ordered Sn₀.₇₅Ge₀.₂₅S₀.₂₅Se₁.₇₅ (space group P3m1), As substituting for Se (As_Se) (site 6 of 7), 1 in every 21 substituted; GAM (remark: doubtful: it includes the strain energy of another functional's geometry); ΔE_sub 1.6 eV
ordered Mo₀.₅W₀.₅STe (space group P6̄m2), Cr substituting for Mo (Cr_Mo), 1 in every 4 substituted; LDA (remark: doubtful: it includes the strain energy of another functional's geometry); ΔE_sub 0.6 eV
GeS₂ (space group Fdd2), Li substituting for Ge (Li_Ge) (site 1 of 2), 1 in every 12 substituted; PET-MAD-S 1.6 (machine-learned potential); ΔE_sub 0.6 eV
LaCu₂Ga₃ (space group P6/mmm), Hg substituting for Ga (Hg_Ga), 1 in every 18 substituted; PBEsol; ΔE_sub 0.5 eV